Task: estimate the r2SCAN+rVV10 result for Ba₂Se₂S (I4₁md).
Answer: Fröhlich electron–LO-phonon coupling constant α for the conduction band 2.11, binding energy of the large electron polaron 47.8 meV, Fröhlich hole–LO-phonon coupling constant α 2.99, Eb of the large hole polaron 68.6 meV, mode-averaged longitudinal polar-optical phonon energy 22 meV and total (electronic + ionic) dielectric constant used for polaron modeling 12.5

Q: What does a learned potential, on a structure that the potential relaxed and DFT didn't give for YInAs₂O₈ (I4̄m2)?
A: The volume after relaxation with a machine-learning interatomic potential instead of DFT is 12.38 Å^3/atom, the ΔEf with both energy and relaxation from an ML potential instead of DFT is -2.212 eV per atom and the ΔE_MLIP vs. competing phases (MLIP-relaxed, not DFT-relaxed) is 30 meV atom⁻¹.

Task: estimate the DFT-r2SCAN result for LaPdSn (P63mc).
Answer: formation enthalpy -0.92 eV per atom

Task: estimate the r2SCAN+rVV10 result for BaPdAs (P213).
Answer: formation enthalpy -1.07 eV per atom